Compound & Space group & Case & Method & Remark & Result \\
\hline
β-Si$_3$N$_4$ & - & substitutional zirconium on the silicon site, total magnetic moment 1 μB for q = -1 and 0 μB for q = -2 & DD-r2SCAN & such values missed their lab check & lattice relaxation energy in charge state -1, starting from the relaxed structure of charge state -2 1.60 eV; Huang–Rhys factor for lattice relaxation after the charge-state change -2 → -1, evaluated in charge state -1 32; effective vibrational quantum ħΩ at charge -1 along the generalized coordinate Q between charge states -1 and -2 46 meV; lattice relaxation energy in charge state -2, starting from the relaxed structure of charge state -1 1.18 eV; Huang–Rhys factor for lattice relaxation after the charge-state change -1 → -2, evaluated in charge state -2 22; effective vibrational quantum ħΩ at charge -2 along the generalized coordinate Q between charge states -1 and -2 48 meV \\
gaseous SOI2 & - & name: diiodooxosulfur & binary-encounter-Bethe (BEB) theory on Hartree-Fock orbitals with an ωB97M-V threshold & not checked against measurements & total electron-impact ionization cross section Q$_{ion}$(70 eV) 14.1 Å²; total electron-impact ionization cross section Q$_{ion}$(100 eV) 13.2 Å²; total electron-impact ionization cross section Q$_{ion}$(200 eV) 9.99 Å²; total electron-impact ionization cross section Q$_{ion}$(500 eV) 5.65 Å²; total electron-impact ionization cross section Q$_{ion}$(1000 eV) 3.37 Å² \\
surface-hydroxylated (-111)-oriented monoclinic HfO$_2$ carrying 2.3 terminally bound and 2.3 bridged OH per nm² & - & reaction OH* + aniline → NHPh* + H2O, simulation cell cross-section 1.31 nm² & rev-vdW-DF2//r2SCAN+rVV10 & r2SCAN+rVV10 missed its lab check on barriers; a lower path may exist; an unconfirmed saddle & activation energy E$_a$ referenced to the adsorbed state 1.12 eV; apparent activation energy relative to the separated reactants -0.35 eV \\
five-coordinate site of α-AlF$_3$(01-12) & - & reaction Al* + 3 F* + 2 H2(g) → Al vacancy + AlH2F(g) + 2 HF(g) at a top Al atom (originally bonded to 5 F), 1.92 nm^2 surface supercell & rev-vdW-DF2//r2SCAN+rVV10 & r2SCAN+rVV10 missed its lab check on which materials etch & overall reaction energy, normalised to the number of atoms removed 8.04 eV \\
4H-SiC & P6$_3$mc & pair made of substitutional boron on the carbon site and substitutional oxygen on the carbon site, 4H polytype, charge +1, Cs symmetry, local vibrational mode: the only one, mainly a stretch of Si-B & HSE06 at r2SCAN's lattice & may lie within the host's longitudinal optical band & harm. freq. 986 cm⁻¹ \\
pair of neutral Se and Pb atoms in vacuum & - & Φ = V/V$_C$, with V$_C$ the bare-nucleus Coulomb repulsion, lowest electronic state found & scalar-relativistic r2SCAN & not checked against measurements & Coulomb screening function at an internuclear distance of 0.8 Å 0.0125; Coulomb screening function at an internuclear distance of 0.9 Å 0.00867; Coulomb screening function at an internuclear distance of 1 Å 0.00599 \\
a-Al$_2$O$_3$ slab with 7.2 surface OH per nm² & - & reaction [C2H5O]* + MoO2Cl2 → Cl* + [C2H5O]MoO2Cl at a full inhibitor layer of ethanol (bound by EtOH + OH* → C2H5O* + H2O; 5.4 per nm²), less one molecule per cell,, supercell area 1.11 nm², p$_{gas}$ = 10 Pa & transition-state theory on HSE06-D3(BJ)//r2SCAN+rVV10 & not checked against measurements; one patch of a glass that a learned potential made; the slab has a lower form; with estimated vibrations & Arrhenius activation energy at 400 °C, relative to the adsorbed state 0.46 eV; log10 k$_{fwd}$ (k$_{fwd}$ in s⁻¹, adsorbed reactant) at 400 °C 10.0; log k$_b$ (base 10, backward reaction, s⁻¹) at 400 °C 10.3; log10 γ (γ = reaction probability per collision) at 400 °C -1.4 \\
wurtzite AlN & - & pair made of a missing nitrogen atom and a hydrogen interstitial, +1 charge state, S = 1/2, symmetry close to C1 & r2SCAN on HSE06 geometries & this charge is never the stable one & total aluminum spin population 0.55 electrons; total hydrogen spin population 0.19 electrons; total nitrogen spin population 0.26 electrons \\
low-density amorphous InGaZnO$_4$ (5.53 g/cm³) with one O atom replaced by F & - & E$_F$ = E$_{CBM}$, chemical potentials from ½F$_2$ and ½O$_2$, O site with bonds of 1.86 Å to Ga, 1.94 Å to Zn, and 2.32 and 2.40 Å to In before substitution & DFT-r2SCAN & a learned potential made the glass; not checked against measurements; one site in one model; in a larger cell the conduction band may take its electrons & defect formation energy, q = -1 0.37 eV \\
diamond cubic Si & - & pair made of sulfur on a lattice site and an oxygen interstitial, charge +1, spin 1/2, about C1 symmetry, nucleus: Si with 4 Si at 2.35 to 2.36 Å, 3.64 Å from the atom with the most spin & PBEsol on HSE06 geometries & the isotropic part lacks core polarization & ²⁹Si a$_{iso}$ -23.4 MHz; axial component b of the ²⁹Si hyperfine tensor (A∥ = a + 2b) -2.16 MHz \\
180°-twisted bilayer with a lower WSe$_2$ layer on AbA sites and an upper MoSe$_2$ layer on BaB sites & - & stacking sequence read from the bottom up, capital letters denote anions, lattice-matched by strain & HSE06 on r2SCAN+rVV10 geometries & not checked against measurements & E$_v$(Γ) vs. top-surface vacuum level -5.502 eV; projected weight of the highest-energy valence band state on layer 1 from the bottom 60 %; projected weight of the highest-energy valence band state on layer 2 from the bottom 40 %; E$_C$(K) − E$_{vac}$,top -3.808 eV; CBM weight on layer 1 from the bottom 0.00 %; CBM weight on layer 2 from the bottom 100 % \\
amorphous indium-zinc oxide (1:1 In:Zn) & - & O atom (bonded to 2 In and 2 Zn; 3.87 Å from the defect) at an O vacancy holding two H (charge +2; as one H on metal and a hydroxyl; the missing O was bonded to 2 In and 1 Zn; nearest metals Zn at 1.9 Å, In at 2.0 Å, In at 2.3 Å, In at 3.2 Å and In at 3.4 Å) & LAK on r2SCAN geometries & such values missed their lab check; a learned potential made the glass & ¹⁷O C_Q 2.53 MHz \\